Within rev-vdW-DF2, ZrPtS2Se2 (space group No. 6) is found to have a lattice constant a of 5.919 Å, a lattice constant b of 3.681 Å, a lattice constant c of 6.006 Å, a density of 6.456 g/cm³, a mean distance to the nearest neighbour of 2.483 Å and a β of the conventional cell of 92.14 °. Cl substituting for Se (site 3 of 4) in a sheet of Ta3CrSe8 (1 in 24) was studied in DFT-LDA, where its lattice constant a equals 3.405 Å, its lattice constant b equals 11.61 Å, its height between the outermost atoms equals 3.412 Å, its mean distance from the doped site to its 3 nearest neighbours equals 2.621 Å and its change in area per atom equals 0.465 %. I substituting for Se in Se (space group Pm-3m) (1 in 64) was studied in r2SCAN meta-GGA, where its lattice constant a equals 2.828 Å, its mean distance from the doped site to its 6 nearest neighbours equals 3.044 Å and its change in volume per atom equals 1.466 %. Sr2HfSnO6 (space group No. 83) was studied in GGA-PBEsol, where its lattice constant a equals 5.691 Å, its lattice constant c equals 4.132 Å, its density equals 7.052 g/cm³, its mean distance to the nearest neighbour equals 2.168 Å and its mean distance from Hf to its 6 nearest neighbours equals 2.057 Å. GeAlAsSe (space group P4/mmm) was studied in GGA-PBE, where its lattice constant a equals 3.870 Å and its lattice constant c equals 5.424 Å. Within r2SCAN meta-GGA, cadmium monoantimonide (CdSb) (space group No. 61) is found to have a lattice constant a of 6.543 Å, a lattice constant b of 8.326 Å and a lattice constant c of 8.640 Å. When it is measured, a = 6.47 Å (300 K, on the paper's own axes). Sn3SeTe2 (space group No. 164) was studied in GGA-PBEsol, where its lattice constant a equals 4.364 Å, its lattice constant c equals 10.63 Å, its density equals 6.536 g/cm³, its mean distance to the nearest neighbour equals 3.059 Å and its shortest distance between two atoms equals 2.991 Å. Within r2SCAN meta-GGA, CoPd2Ni5Si8 (space group No. 6) is found to have a lattice constant a of 7.769 Å, a lattice constant b of 3.340 Å, a lattice constant c of 7.793 Å, a density of 6.516 g/cm³, a mean distance to the nearest neighbour of 2.282 Å and a β of the conventional cell of 95.38 °.